[HISS] rhombohedral Al(11-20) in R-3m, #166, 11.4 Å thick (remark: doubtful): workfunction = 4.18 eV [expt.: Al (phase not stated): work function = 4.28 eV (electrode, literature value used for barrier calculation)]
[r2SCAN] monoclinic Al7Cu2La2Ca in C2/m, #12, neutral antisite calcium on the lanthanum sublattice, 36-atom cell, chemical potentials of the pure elements: formation energy E_f = 0.54 eV
[HSE06] rutile MoO2 in P42/mnm: DOS near EF (about ±0.2 eV) = 0.234 states/eV per atom
[PBEsol] tetragonal ZnAgCr4S8 in I-4m2, #119, neutral antisite silver on the chromium sublattice, 28-atom cell, chemical potentials of the pure elements: formation energy E_f = 2.57 eV